Simulation summary

PBE0 run on SeS2 (C2), +2% biaxial strain in the (010) plane finished: calculated band gap = 2.57 eV
DFT (PBE) run on erbium monosulfide (F-43m), -2.25% biaxial strain parallel to (001), zero out-of-plane strain finished: calculated band gap = 0.00 eV
HSE06 hybrid DFT run on YNbO2Se2 (P-4m2), with the lattice vectors of YNbO2S2 finished: calculated band gap = 0.60 eV
HSE06 hybrid DFT run on Li3Cl2Br (P-6m2) finished: calculated band gap = 5.73 eV
DFT-LDA run on SnI2, sheet finished: calculated band gap = 1.90 eV
PBE+D3 run on MgCd2Se3 (I-4m2) finished: calculated band gap = 1.11 eV
GW (G₀W₀@PBE) run on InGaAl2O6 (R3), 5 GPa finished: calculated band gap = 5.45 eV
DFT (PBE) run on Li8GeO6 (R-3) finished: calculated band gap = 4.28 eV